DFT results

- amorphous Ga-Zn oxide (Ga:Zn = 1:1), Zn atom (with a share of the trapped electrons; neighbours O at 1.93, 1.97 and 2.10 Å; nearest metal Zn at 2.44 Å; 2.42 Å from the defect) at interstitial H (charge -1; as a hydroxyl; nearest metals Ga at 2.4 Å, Zn at 2.4 Å, Zn at 2.7 Å, Zn at 3.1 Å and Zn at 3.2 Å): LAK ΔSCF on r²SCAN geometries (remark: not checked against measurements; a learned potential made the glass; metals trap two of the electrons, and in HSE06 such forms are almost never as stable as charge +1; includes a lasting rearrangement of the glass; without the cell's charged background, about 0.2 eV higher per unit of positive charge) Zn 2p core-level binding energy shift relative to the Zn average in the defect-free film 0.24 eV
- amorphous indium zinc oxide with an atomic In:Zn ratio of 1:1, Zn atom (neighbours O at 1.94, 1.97 and 2.11 Å; H at 1.77 and 1.79 Å; nearest metal In at 2.87 Å; 1.77 Å from the defect) at an O vacancy holding two H (charge 0; as two H on metals; the missing O was bonded to 3 In and 1 Zn; nearest metals Zn at 1.9 Å, In at 2.1 Å, In at 2.2 Å, In at 2.7 Å and Zn at 3.2 Å): LAK ΔSCF on r²SCAN geometries (remark: not checked against measurements; a learned potential made the glass) Zn 2p core-level binding energy shift relative to the Zn average in the defect-free film -0.05 eV
- In-Ga-Zn oxide (amorphous, 1:1:4 metal atomic ratio), Zn atom (neighbours O at 1.92, 1.96 and 1.98 Å; H at 1.74 Å; nearest metal Zn at 2.80 Å; 1.74 Å from the defect) at an O vacancy holding one H (charge +1; as H on metal; the missing O was bonded to 4 Zn; nearest metals Zn at 2.0 Å, Zn at 2.0 Å, Zn at 2.0 Å, Zn at 3.0 Å and Zn at 3.4 Å): HSE06 ΔSCF on r²SCAN geometries (remark: not checked against measurements; a learned potential made the glass; without the cell's charged background, about 0.2 eV higher per unit of positive charge) Zn 2p core-level binding energy shift relative to the Zn average in the defect-free film 0.33 eV
- amorphous gallium zinc oxide with an atomic Ga:Zn ratio of 1:2, Zn atom (neighbours O at 1.88, 1.89 and 1.93 Å; nearest metal Ga at 2.91 Å; 2.44 Å from the defect) at interstitial H (charge +1; as a hydroxyl; nearest metals Ga at 2.4 Å, Zn at 2.4 Å, Zn at 2.4 Å, Zn at 2.7 Å and Zn at 2.9 Å): HSE06 ΔSCF on r²SCAN geometries (remark: not checked against measurements; a learned potential made the glass; includes a lasting rearrangement of the glass; without the cell's charged background, about 0.2 eV higher per unit of positive charge) Zn 2p core-level binding energy shift relative to the Zn average in the defect-free film 1.12 eV
- amorphous In-Ga-Zn oxide (In:Ga:Zn = 4:2:3), metal with a share of the trapped electrons at interstitial H (charge -1; with two electrons trapped on metals): LAK ΔSCF on r²SCAN geometries (remark: not checked against measurements; a learned potential made the glass; without the cell's charged background, about 0.2 eV higher per unit of positive charge; most sites may ionize in a larger cell; some sites include a lasting rearrangement of the glass; most sites are probably less stable than at charge +1) site-averaged Zn 2p CLS (5 Zn sites, site BE minus mean Zn BE in the defect-free film) -0.15 eV, lower end of the range of Zn 2p binding-energy shifts ΔE$_b$ at 5 Zn sites (zero at the Zn mean of the film without defects) -0.48 eV, highest zinc 2p binding-energy shift among the 5 sites occupied by zinc, with that element's mean in the defect-free film taken as zero 0.32 eV
- amorphous In-Zn oxide (In:Zn = 1:3), Zn atom (neighbours O at 1.87, 1.95 and 2.02 Å; H at 1.64 Å; nearest metal Zn at 2.75 Å; 1.64 Å from the defect) at an O vacancy holding one H (charge +1; as H on metal; the missing O was bonded to 4 Zn; nearest metals Zn at 1.7 Å, Zn at 2.0 Å, Zn at 2.4 Å, Zn at 2.6 Å and Zn at 3.4 Å): r²SCAN ΔSCF (remark: not checked against measurements; a learned potential made the glass; includes a lasting rearrangement of the glass; without the cell's charged background, about 0.2 eV higher per unit of positive charge) Zn 2p core-level binding energy shift relative to the Zn average in the defect-free film 0.09 eV
- In-Ga-Zn oxide (amorphous, 2:1:2 metal atomic ratio), Zn atom (neighbours O at 1.97, 1.99 and 2.05 Å; H at 1.63 Å; nearest metal Zn at 2.85 Å; 1.63 Å from the defect) at an O vacancy holding two H (charge 0; as two H on metals; the missing O was bonded to 1 In, 1 Ga and 2 Zn; nearest metals Zn at 2.0 Å, Zn at 2.0 Å, Ga at 2.5 Å, In at 2.8 Å and Zn at 3.1 Å): HSE06 ΔSCF on r²SCAN geometries (remark: not checked against measurements; a learned potential made the glass; includes a lasting rearrangement of the glass) Zn 2p core-level binding energy shift relative to the Zn average in the defect-free film 0.67 eV
- amorphous In-Ga-Zn oxide (In:Ga:Zn = 2:1:1), Zn atom (neighbours O at 1.90, 1.91 and 2.02 Å; H at 1.70 Å; nearest metal In at 2.97 Å; 1.7 Å from the defect) at an O vacancy holding one H (charge +1; as H on metal; the missing O was bonded to 3 In and 1 Zn; nearest metals Zn at 1.9 Å, In at 2.2 Å, In at 2.4 Å, In at 2.6 Å and In at 3.5 Å): HSE06 ΔSCF on r²SCAN geometries (remark: not checked against measurements; a learned potential made the glass; without the cell's charged background, about 0.2 eV higher per unit of positive charge) Zn 2p core-level binding energy shift relative to the Zn average in the defect-free film 0.42 eV
- low-density amorphous structure of InGaZnO$_4$ at 5.24 grams per cubic centimetre, Zn atom (neighbours O at 1.89, 1.95, 1.97 and 2.03 Å; nearest metal Ga at 2.88 Å; 3.46 Å from the defect) at an O vacancy (charge +2; the missing O was bonded to 2 Ga and 1 Zn; nearest metals Ga at 2.2 Å, Zn at 2.3 Å, Ga at 2.6 Å, Zn at 3.0 Å and Ga at 3.3 Å): HSE06 ΔSCF on r²SCAN geometries (remark: not checked against measurements; a learned potential made the glass; the structure isn't a minimum in HSE06; includes a lasting rearrangement of the glass; without the cell's charged background, about 0.2 eV higher per unit of positive charge) Zn 2p core-level binding energy shift relative to the Zn average in the defect-free film -0.33 eV
- In-Ga-Zn oxide (amorphous, 5:1:6 metal atomic ratio), Zn atom (neighbours O at 1.95, 1.99, 2.01 and 2.06 Å; H at 1.86 Å; nearest metal Zn at 2.85 Å; 1.86 Å from the defect) at interstitial H (charge -1; as H on metal; nearest metals Zn at 1.9 Å, In at 2.0 Å, In at 2.2 Å, Zn at 3.2 Å and Ga at 3.3 Å): r²SCAN ΔSCF (remark: not checked against measurements; a learned potential made the glass; usually not the lowest form at this charge; without the cell's charged background, about 0.2 eV higher per unit of positive charge) Zn 2p core-level binding energy shift relative to the Zn average in the defect-free film -0.16 eV
- In-Ga-Zn oxide (amorphous, 5:1:3 metal atomic ratio), Zn atom (neighbours O at 1.83, 1.84 and 2.04 Å; nearest metal In at 2.90 Å; 2.4 Å from the defect) at an O vacancy (charge +2; the missing O was bonded to 1 Ga and 2 Zn; nearest metals Zn at 2.4 Å, Zn at 2.5 Å, Ga at 2.7 Å, In at 2.9 Å and Ga at 3.4 Å): LAK ΔSCF on r²SCAN geometries (remark: not checked against measurements; a learned potential made the glass; without the cell's charged background, about 0.2 eV higher per unit of positive charge) Zn 2p core-level binding energy shift relative to the Zn average in the defect-free film 0.87 eV
- amorphous In-Ga-Zn oxide (In:Ga:Zn = 10:1:1), Zn atom (neighbours O at 1.89, 1.96, 1.97 and 1.98 Å; nearest metal In at 2.91 Å), defect-free, quenched sample 3: r²SCAN ΔSCF (remark: not checked against measurements; a learned potential made the glass) Zn 2p core-level binding energy shift relative to the Zn average in the defect-free film 0.01 eV